Computed values

According to r²SCAN+rVV10, a free-standing (100) slab of nonpolar orthorhombic (Pbcn) HfO2 with 6 cation layers (Miller indices referred to a 4.9 × 5.7 × 5.2 Å cell, 1 HF adsorbed per 30 Å² surface cell on each side) (remark: not checked against measurements) has a spacing between cation layers 1 and 2 (counted from the surface, mean of both faces) of 2.450 Å, a spacing between cation layers 2 and 3 (counted from the surface, mean of both faces) of 2.453 Å and a spacing between cation layers 3 and 4 (counted from the surface, mean of both faces) of 2.447 Å.
At the r²SCAN+rVV10 level, a vacuum-separated ZrO2 (001) slab containing 6 cation planes and constructed from the tetragonal structure (space group P42/nmc) (Miller indices referred to a 3.6 × 3.6 × 5.2 Å cell, 1 HF adsorbed per 26 Å² surface cell on each side) (remark: not checked against measurements; the film left that phase as it relaxed, and what it became depends on the search) shows a spacing between cation layers 1 and 2 (counted from the surface, mean of both faces) of 2.642 Å, a spacing between cation layers 2 and 3 (counted from the surface, mean of both faces) of 2.639 Å and a spacing between cation layers 3 and 4 (counted from the surface, mean of both faces) of 2.637 Å.
At the r²SCAN+rVV10 level, a vacuum-separated Hf0.5Zr0.5O2 (112) slab containing 8 cation planes and constructed from the tetragonal structure (space group P42/nmc) (hkl relative to a 3.6 Å × 3.6 Å × 5.2 Å cell, alternating Hf and Zr cation planes, unpassivated) (remark: not checked against measurements; the film left that phase as it relaxed, and what it became depends on the search) shows a spacing between cation layers 1 and 2 (counted from the surface, mean of both faces) of 1.302 Å, a spacing between cation layers 2 and 3 (counted from the surface, mean of both faces) of 2.224 Å, a spacing between cation layers 3 and 4 (counted from the surface, mean of both faces) of 1.489 Å and a spacing between cation layers 4 and 5 (counted from the surface, mean of both faces) of 2.128 Å.
According to r²SCAN+rVV10, I41/amd TiO2 (anatase) as a freestanding (101) slab 6 cation layers thick (bare surfaces) (remark: not checked against measurements) has a spacing between cation layers 1 and 2 (counted from the surface, mean of both faces) of 3.519 Å, a spacing between cation layers 2 and 3 (counted from the surface, mean of both faces) of 3.498 Å and a spacing between cation layers 3 and 4 (counted from the surface, mean of both faces) of 3.498 Å.
At the r²SCAN+rVV10 level, a substrate-free cubic CeO2 film (Fm-3m fluorite phase, (100) orientation, 8 cation layers) (bare surfaces) (remark: not checked against measurements) shows a spacing between cation layers 1 and 2 (counted from the surface, mean of both faces) of 2.747 Å, a spacing between cation layers 2 and 3 (counted from the surface, mean of both faces) of 2.722 Å, a spacing between cation layers 3 and 4 (counted from the surface, mean of both faces) of 2.716 Å and a spacing between cation layers 4 and 5 (counted from the surface, mean of both faces) of 2.715 Å.
According to r²SCAN+rVV10, a free-standing (10-10) film of 6 cation layers cut from wurtzite (P63mc) AlN (3×2 cell, bare) (remark: not checked against measurements) has a spacing between cation layers 1 and 2 (counted from the surface, mean of both faces) of 2.614 Å, a spacing between cation layers 2 and 3 (counted from the surface, mean of both faces) of 2.675 Å and a spacing between cation layers 3 and 4 (counted from the surface, mean of both faces) of 2.682 Å.